Calculated properties

r2SCAN+rVV10 run on Ag2InBSe4 (I-4), (101) surface finished: surface energy σ = 0.4 J/m^2
DD-RSH-CAM with spin-orbit coupling run on CuAl3As2Te2 (P-4m2) finished: calculated DD-RSH-CAM direct–fundamental gap difference Eg,dir − Eg = 0.00 eV
r2SCAN+rVV10 run on Na5Tm4Si4O16F (I-4) finished: bulk elastic modulus = 129 GPa
r2SCAN+rVV10 run on Ag6CrCl12 (R-3) finished: calculated density = 4.38 g cm⁻³, energy above the lowest-energy combination of other phases = 26 meV atom⁻¹, E_coh = 2.82 eV/atom, electronic density of states at the Fermi level N(EF) = 0.38 per eV per atom
r2SCAN run on Pd5Ag4 (I4/mmm), (301) surface finished: workfunction = 4.9 eV
r2SCAN run on W5Ge3 (I4/mcm) finished: calculated density = 15.39 g cm⁻³, energy above the lowest-energy combination of other phases = 394 meV atom⁻¹, E_coh = 6.04 eV/atom, electronic density of states at the Fermi level N(EF) = 0.72 per eV per atom
an optimally tuned hybrid with spin-orbit coupling run on calcite-type indium borate finished: calculated bandgap = 6.0 eV [measured: band gap = 5.3 eV (calcite type, powder)]
rev-vdW-DF2 run on hafnium pentatelluride (Cmcm) finished: enthalpy of formation = -0.4 eV/atom
r2SCAN0 run on SrSm2Al2O7 (I4/mmm) finished: enthalpy of formation = -3.6 eV/atom
r2SCAN+rVV10 run on (011)-oriented LuWN2 surface (Pnma) finished: workfunction = 2.7 eV
r2SCAN+rVV10 run on Cu2SiTe2Se (Cc) finished: enthalpy of formation = -0.1 eV/atom
HSE06 run on LaMoO3 (Pnma), temperature: 300 (remark: without scattering by spins) finished: largest eigenvalue of the κl tensor at 300 K (HSE06 + BTE) = 5.53 W/mK, directionally averaged lattice thermal conductivity κL of the isotopically pure crystal at 300 K from the HSE06 phonon BTE = 5.21 W/mK, κL along a at 300 K (HSE06, BTE) = 5.24 W/mK, κ_lat along the b axis at 300 K from the phonon Boltzmann equation in HSE06 = 4.72 W/mK, c-axis lattice thermal conductivity at 300 K from the Boltzmann transport equation with HSE06 = 5.53 W/mK